Calculated properties

Calculations on tetragonal Ta$_5$VMo$_4$(110) in P4/mmm, No. 123 (4.5 Å film) with r2SCAN yield a calculated band gap of 0.00 eV.